Calculated properties

Formula & Case & Method & Remark & Result \\
\hline
amorphous In2O3 & In atom (with a share of the trapped electrons; neighbours O at 2.08, 2.09, 2.27 and 2.31 Å; nearest metal In at 2.83 Å; 2.79 Å from the defect) at interstitial H (charge -1; as a hydroxyl; nearest metals In at 2.6 Å, In at 2.7 Å, In at 2.8 Å, In at 2.8 Å and In at 3.1 Å) & LAK on r2SCAN geometries & such values missed their lab check, which had only other elements; a learned potential made the glass; it may ionize in a larger cell; metals trap two of the electrons, and in HSE06 such forms are almost never as stable as charge +1; includes a lasting rearrangement of the glass & quadrupole coupling C_Q of ¹¹⁵In 319 MHz; field-gradient asymmetry η 0.86 \\
Ru(0001) fully covered with fcc-site H & C atom (in C7H20NSi, which has no bond to the surface; bonded to 3 H and Si; C-Si 1.85 Å; one of 2 alike) of reacted SiMe3(NEt2) (turned into C7H20NSi (with H from the slab, with no bond to the surface)), adsorbed at a surface density of 0.99 × 10¹⁴ per cm² & PBEsol ΔSCF on r2SCAN+rVV10 geometries & not checked against measurements; other products may be lower; the hole is probably overscreened in this small cell; a charge-transfer final state, so the main line may lie higher & core-level C 1s binding-energy shift (relative to C bonded to 3 H and Si in gaseous SiMe3(NEt2), after adding the adsorbate-free surface's work function) 0.82 eV \\